DFT results

free-standing (0001)-cut membrane of corundum-structured Al₂O₃ (R3̄c) comprising 8 cationic layers, indexed with a = 4.8 Å, b = 4.8 Å, c = 13.0 Å, 1 × (O → NH) per 20 Å² on each surface; r2SCAN on r2SCAN+rVV10 geometries (remark: not checked against measurements; sensitive to the arrangement of H); magnitude of the difference between its faces' vacuum levels: 0.01 eV
α-cristobalite SiO2(101) with 4.9 single silanols per nm², reaction O-AlMe(OiPr)* → O-AlHMe* + Me2C=O (β-hydride elimination; following O-H* + AlMe2(OiPr) → O-AlMe(OiPr)* + CH4; the grafted Al is bonded to one O and one OH of the surface), 1.63 nm² cell; rev-vdW-DF2//r2SCAN+rVV10 (remark: not checked against measurements); reaction energy (to the separated products): 2.54 eV; reaction energy (to the separated products, at the best site found): 2.38 eV; reaction energy (to the adsorbed products, before desorption): 1.77 eV; desorption energy of the gaseous product: 0.77 eV
Ga single atom + V_S(top) in free-standing 1T-PtS₂ monolayer; RPBE on r2SCAN+rVV10 geometries (remark: not checked against measurements; a lower state that displaces an atom of the sheet isn't counted); barrier to pass through the sheet from its deepest site: 1.62 eV
Re_Mo with adjacent adsorbed H in monolayer 2H-MoSe₂ without substrate; HSE06 (remark: the same atoms are lower as another defect; such sites, shapes and spins missed their lab check); net spin moment (charge +1): 1 μB; distance from the Re atom to its nearest neighbour, Se (charge +1): 2.47 Å; Bader charge of the Re atom (charge +1): 0.64 e; distance from the H atom to its nearest neighbour, Se (charge +1): 1.51 Å; height of the H atom above the sheet's outer atomic plane (charge +1): 1.18 Å; Bader charge of the H atom (charge +1): -0.06 e
zircon-type hafnium silicate, germanium substituting for hafnium (Ge_{Hf}); r2SCAN with HSE06 band edges; zero phonon line (hole capture at charge -2): 3.84 eV; relaxation energy (hole capture at charge -2): 1.07 eV; mean phonon energy (hole capture at charge -2): 75 meV; lower bound on the Huang Rhys factor (hole capture at charge -2): 14.3; classical barrier to nonradiative capture (hole capture at charge -2): 1.79 eV; emission width at 300 K (hole capture at charge -2): 0.70 eV
(433) twin boundary in C11b-structured MoSi₂; RPBE (remark: not checked against measurements); work of separation: 2.66 J/m²
Al2Sc (Fd-3m), interstitial Cl; RPBE + defect scattering theory (remark: not checked against measurements); residual resistivity in the dilute limit: 32.4 μΩ cm per at.%
orthorhombic Pca2_1 Hf₀.₅Zr₀.₅O₂ with Al and Ga on 3.12% and 3.12% of the cation sites and compensating V_O on 1.56% of the O sites, stress-free, single Hf₁₅Zr₁₅AlGaO₆₃ special quasirandom structure, collective polarization reversal through the nonpolar tetragonal intermediate; r²SCAN (remark: not checked against measurements; the tetragonal structure is distorted); switching barrier: 45.4 meV per formula unit; energy of the reversed state relative to the start, with the dopants left in place: 35.0 meV per formula unit; spontaneous polarization (half the charge switched along c): 42.0 μC/cm²
dissociative attachment process e + TaOI₂ → I + TaOI⁻ in the gas phase; PBE0-D3(BJ)//ωB97X-D3(BJ) (remark: not checked against measurements; includes a large, rough spin-orbit shift); thermochemical threshold energy at 0 K: 1.99 eV
the aqueous cleavage of the Si-H bond of SiF3-H by OH⁻, 3 further explicit waters, etchant at 1 mol/L, an alternative to the lowest path found, associative path; LC-ωPBE-D3(BJ)/SMD//B3LYP-D4 (remark: this method missed its lab check; rough, as a constrained structure stands in for a saddle); Gibbs energy barrier at 25 °C (largest rise from the reactants or any minimum reached first): 94.6 kJ/mol
O_i in amorphous InGaZnO₄, site forming a peroxide in charge state 0, one O bonded to Ga (1.91 Å) and In (2.63 Å), the other to two In (2.17 and 2.24 Å); HSE06 (relaxed in HSE06) (remark: a learned potential made the glass; not checked against measurements, and a related check on crystals missed; one site in one model; includes a lasting rearrangement of the glass; a lower form of another sort isn't counted); effective correlation energy U: -1.17 eV
cobalt disilicide (CoSi₂) (Fm3̄m), freestanding 0.87-nm-diameter nanowire oriented along the [110] direction, periodic Co₆Si₁₂ cell of 18 atoms, current parallel to the wire, at 300 K; RPBE on rescaled r2SCAN geometries (remark: not checked against measurements); ballistic conductance: 5.09 G₀; ballistic conductance per cross-sectional area: 0.641 ×10¹⁵ S/m²; ratio to the bulk's ballistic conductance per area: 0.819; ratio to the bulk's conductivity (at the same constant relaxation time): 0.526
monoclinic ZrO2 (P21/c), Rh on Zr's site, net spin 3 μB at charge +2 and 2 μB at charge +1; HSE06 (remark: the same atoms are lower as another defect; such values missed their lab check); effective phonon energy (charge +2, along the +2/+1 configuration coordinate): 33 meV; relaxation energy (charge +1, from the geometry of charge +2): 1.13 eV; Huang Rhys factor (charge +1, from the geometry of charge +2): 27; effective phonon energy (charge +1, along the +2/+1 configuration coordinate): 37 meV; emission width at 0 K (electron capture at charge +2): 0.49 eV
otherwise H-saturated Si(001)(2×1), reaction SiHCl* → Si* + HCl(g) (elimination from an adsorbed fragment; the group's Cl leaves with one of its own H atoms) bridging neighbouring atoms of two dimers in one row (Si and Si), lateral cell area of 2.36 nm²; ωB97M-V//r2SCAN+rVV10 (remark: not checked against measurements; the reference surface relaxed to a lower form); reaction energy (to the separated products): 2.34 eV; reaction energy (to the adsorbed products, before desorption): 2.18 eV; desorption energy of the gaseous product: 0.16 eV
regular Ge–Ge bond near the Ge(001)/GeO₂ interface, 1.1 Å into the Ge from interface 1, total charge 0, reaction: among the atoms of Ge-Ge + NH3, a step that breaks Ge-Ge, Ge-Ge, Ge-N and N-H and forms Ge-H, Ge-N and Ge-H; r2SCAN+rVV10 (remark: one path at one site in one model; a more direct path may be much lower; not checked against measurements); forward barrier: 3.11 eV; reverse barrier: 0.52 eV
niobium (Nb) (Im3̄m), substitutional iron (Fe_{Nb}); RPBE (remark: it's magnetic in only some functionals); local magnetic moment of the Fe defect atom along the cell's: 1.28 μB